DFT results

## As1 Cu1 N2 in C2, #5
WC results
remark: doubtful: it includes the strain energy of another functional's geometry
ΔE relative to the I-42d configuration: 102.1 meV per atom

## Ag1 Ga1 Se2 in Cm, #8
PET-OMat-S (machine-learned potential) results
ΔE relative to the I-42d configuration: 113.8 meV per atom

## Ag1 Al1 S2 in P-4m2, #115
DFT-r2SCAN results
remark: doubtful: it includes the strain energy of another functional's geometry
ΔE relative to the I-42d configuration: 36.49 meV per atom

## Cd1 Sb2 Sn1 in Pmn21, #31
PET-OMat-S (machine-learned potential) results
ΔE relative to the I-42d configuration: 28.69 meV per atom

## LiGaS2 in Pmn21
PET-OMat-S (machine-learned potential) results
ΔE relative to the I-42d configuration: 89.86 meV per atom

## Ag1 Te2 Zn1 in Amm2, #38
BEEF-vdW results
remark: doubtful: it includes the strain energy of another functional's geometry
ΔE relative to the I-42d configuration: -4.499 meV per atom

## GaAlBi2 in Aem2
DFT-r2SCAN results
remark: doubtful: it includes the strain energy of another functional's geometry
ΔE relative to the I-42d configuration: -0.525 meV per atom

## InAlBi2 in Amm2
DFT-HSE06 results
remark: doubtful: it includes the strain energy of another functional's geometry
ΔE relative to the I-42d configuration: 8.453 meV per atom

## Al1 Cu1 Te2 in Pmm2, #25
PBE0 results
remark: doubtful: it includes the strain energy of another functional's geometry
ΔE relative to the I-42d configuration: 9.994 meV per atom

## Cu1 Ga1 O2 in Pm, #6
r2SCAN-L results
remark: doubtful: it includes the strain energy of another functional's geometry
ΔE relative to the I-42d configuration: 84.29 meV per atom

## CdSiAs2 in Pmn21
PET-OMat-S (machine-learned potential) results
ΔE relative to the I-42d configuration: 75.11 meV per atom

## Ga2AsSb in Amm2
DFT-PBEsol results
ΔE relative to the I-42d configuration: 12.81 meV per atom

## ordered MgS0.5Te0.5 in P-4m2, #115
DFT-HSE06 results
ΔE relative to the I-42d configuration: 24.83 meV per atom

## Al1 Cu1 S2 in P1, #1
CHGNet 0.3.0+D3(BJ) (machine-learned potential) results
ΔE relative to the I-42d configuration: 24.68 meV per atom

## ordered AlP0.5Sb0.5 in Fdd2, #43, I-4-ordered
RPA@r2SCAN results
ΔE relative to the I-42d configuration: 0.024 meV per atom

## ordered Mg0.5Zn0.5Se in Aem2, #39
CAM-B3LYP results
remark: doubtful: it includes the strain energy of another functional's geometry
ΔE relative to the I-42d configuration: 0.127 meV per atom

## Al1 Li1 O2 in Aem2, #39
vdW-DF-C09 results
remark: doubtful: it includes the strain energy of another functional's geometry
ΔE relative to the I-42d configuration: 89.43 meV per atom

## As2 Cd1 Sn1 in Pmm2, #25
DFT-HSE06 results
remark: doubtful: it includes the strain energy of another functional's geometry
ΔE relative to the I-42d configuration: 25.59 meV per atom

## Ga1 Pd2 Sb1 Ti2 in Pmm2, #25
DFT-HSE06 results
ΔE relative to the I-42d configuration: 16.12 meV per atom

## Ta2Co2AlAs in Pmm2
MACE-MPA-0 (machine-learned potential) results
ΔE relative to the I-42d configuration: -6.038 meV per atom

## As2 Ge1 Zn1 in Ama2, #40
DFT-HSE06 results
remark: doubtful: it includes the strain energy of another functional's geometry
ΔE relative to the I-42d configuration: 44.01 meV per atom

## Ga2 Se1 Si1 in Aem2, #39
WC results
remark: doubtful: it includes the strain energy of another functional's geometry
ΔE relative to the I-42d configuration: 21.35 meV per atom

## Bi1 Ga1 Hf2 Pt2 in Pmm2, #25
DFT-r2SCAN results
ΔE relative to the I-42d configuration: 30.51 meV per atom

## Be1 Sb2 Si1 in Amm2, #38
DFT-HSE06 results
remark: doubtful: it includes the strain energy of another functional's geometry
ΔE relative to the I-42d configuration: 65.22 meV per atom

## Ag1 In1 Te2 in P-4m2, #115
DFT-HSE06 results
remark: doubtful: it includes the strain energy of another functional's geometry
ΔE relative to the I-42d configuration: 10.30 meV per atom